| Crystal | Space group | Theory | Remark | Energy of mixing from PdNi and CuNi in the R-3m structure [meV/atom] |
|---|---|---|---|---|
| CuPdNi2 | P2/m | RPA@PBEsol | doubtful: it includes the strain energy of another functional's geometry | 8.953 |